DFT-r2SCAN gives Mg substituting for Al (next to 9 Al and 3 Mn) in γ2-Mn5Al8 (R3m) (1 in 16) a cell length a of 13.00 Å, a c-axis lattice parameter of 7.853 Å, an average of the 12 shortest interatomic distances from the doping site of 2.716 Å and a relative change in mean atomic volume of 2.897 %.